First-principles data

According to vdW-DF2, 1,3-dimethylimidazol-2-ylidene adsorbed on bare TiN(100) (coverage 0.86 per nm², intact) (remark: the same calculation in r2SCAN+rVV10 missed its lab check) has an E_slab+ads − E_slab − E_ads,free of -1.19 eV.

According to LAK on r²SCAN geometries, an O atom (bonded to 1 In and 3 Zn; 3.35 Å from the defect) at an O vacancy (charge 0; the missing O was bonded to 1 In and 3 Zn; nearest metals Zn at 1.6 Å, Zn at 1.8 Å, In at 1.9 Å, Zn at 3.1 Å and Zn at 3.2 Å) in amorphous In-Zn oxide (In:Zn = 1:3) (remark: such values missed their lab check; a learned potential made the glass; it may ionize in a larger cell) has a ¹⁷O quadrupolar coupling constant C_Q of 1.41 MHz.

At the optB88-vdW//rev-vdW-DF2 level, the elementary step COOH* + * → COH* + O* on Mo(321) (remark: not checked against measurements) shows a reaction energy for separately adsorbed reactants and products of -1.22 eV.

At the rev-vdW-DF2 level, a single Ni adatom on hydroxylated α-Al2O3(0001), with 15.3 bridging OH per nm² (unreacted with the surface) (remark: the same calculation in r2SCAN+rVV10 missed its lab check; the program warned about an electronic state) shows an adatom adsorption energy vs. free atom, sign chosen so that positive means bound of 1.31 eV.

At the LAK level, diniobium carbide in P-3m1 (DFT-r2SCAN optimised crystal structure) (remark: the lattice has imaginary phonons at 295 K in one or more functionals) shows an a-axis ρ₀λ figure of merit in the constant-mean-free-path approximation of 25.4 ×10⁻¹⁶ Ω m², a ρ₀λ product along c (constant mean free path approximation) of 21.8 ×10⁻¹⁶ Ω m² and a product of bulk resistivity and electron mean free path ρ0λ (constant λ, conductivity averaged over directions) of 24.0 ×10⁻¹⁶ Ω m².

At the LAK ΔSCF on r²SCAN geometries level, an In atom (with a share of the trapped electrons; neighbours O at 2.17, 2.22 and 2.27 Å; nearest metal Zn at 2.80 Å; 4.38 Å from the defect) at interstitial H (charge -1; as a hydroxyl; nearest metals Zn at 2.4 Å, Zn at 2.4 Å, Zn at 2.6 Å, Zn at 2.8 Å and Zn at 2.9 Å) in amorphous In-Zn oxide (In:Zn = 1:5) (remark: not checked against measurements; a learned potential made the glass; it may ionize in a larger cell; metals trap two of the electrons, and in HSE06 such forms are almost never as stable as charge +1; includes a lasting rearrangement of the glass; without the cell's charged background, about 0.2 eV higher per unit of positive charge) shows an EB(In 3d) − ⟨EB(In 3d, defect-free film)⟩ of -0.43 eV.

According to rev-vdW-DF2 on r²SCAN+rVV10 geometries, Ru adatom on free-standing O-doped 1H-WS2 monolayer (one upper-face S replaced by O) (remark: the same calculation in r2SCAN+rVV10 missed its lab check) has an E_ads at the most favorable site, referenced to the isolated atom, positive for binding of 2.87 eV, a relative energy of the permeation transition state (reference: isolated atom) of 0.75 eV, an energy of the most strongly bound site measured from the adatom state on the pristine sheet of 0.00 eV and a ΔETS for passing through the sheet (ref. adatom on pristine sheet) of 3.63 eV.

According to transition-state theory on rev-vdW-DF2//r²SCAN+rVV10, the reaction Hf(NEtMe)4 → HfC12H32N4(H)* (in which the surface's O-H bond parts, with what it took from the surface in brackets; Hf(NEtMe)4 = tetrakis(ethylmethylamido)hafnium) at a full inhibitor layer of butylphosphonic acid (bound by BuPO3H2 + OH* → PC4H10O3* + H2O; 3.3 per nm²), less one molecule per cell, on amorphous HfO2 with 6.7 OH per nm² (1.19 nm² cell, gas at 10 Pa) (remark: not checked against measurements; from a constrained structure, not a true saddle; one patch of a glass that a learned potential made; with estimated vibrations) has an Ea(from adsorbed state, 250 °C) in the Arrhenius rate law of 0.05 eV, a decadic logarithm of the rate coefficient in s⁻¹ for reaction out of the adsorbed state at 250 °C of 8.9, a log10 of the back-reaction rate constant in s⁻¹ at 250 °C of 7.9 and a log10 of the gross forward rate per site in s⁻¹ at 250 °C, not corrected for the reverse reaction of 3.5.

According to r2SCAN, interstitial Zr (Zr_i) diffusion in hexagonal gallium nitride (path: the lowest for long-range travel within one plane, charge +2) (remark: a rival form or path lies close; a doubtful electronic state; it may have changed its form; not checked against measurements) has a migration energy at +2% biaxial strain in the (001) plane of 1.619 eV.

At the r²SCAN+rVV10 level, bis(cyclopentadienyl)ruthenium adsorbed on a full inhibitor layer of pyridine (bound by pyridine → pyridine*; 2.5 per nm²), less one molecule per cell, on bare Ru(0001) slab (1.57 nm² supercell) shows a shortest Ru(molecule)–Ru(surface) distance of 2.53 Å, a d_min(H_molecule–Ru_surface) of 1.78 Å, a z(Ru, precursor) − z(top heavy atom, undisturbed layer) of -0.1 Å and a total Bader charge of the adsorbed molecule of -0.23 e.

At the r²SCAN+rVV10 with PBEsol's Born charges and ε∞ level, rutile TiO2 with 1 Y for Ti and 1 interstitial H in 16 formula units (lowest arrangement found, stress-free, space group P1, the ideal rutile cell's axes a ≤ b, single domain at 0 K and fixed strain) (remark: this method missed its lab check; the rutile cell can't hold a distortion that may lower it; the cell is polar, so this may be a frozen ferroelectric's response; undoped rutile TiO2 comes out much too soft) shows an average static permittivity ⟨εs⟩ of 230, an εa(0) of 183, a static relative permittivity along the b axis of 224 and a c-axis static dielectric constant of 282.

According to LC-ωPBE-D3(BJ)/SMD//B3LYP-D4 with no outer waters, the reaction [Pb(H2O)6]²⁺ + SO4²⁻ ⇌ [Pb(SO4)(H2O)3] + 3 H2O in aqueous solution (ligand, in any protonation state: sulfate) (remark: the same calculation in ωB97M-V/SMD missed its lab check; the method's mean absolute error on like measurements is 8.8 log units) has a log10 K_assoc at T = 25 °C of 12.2.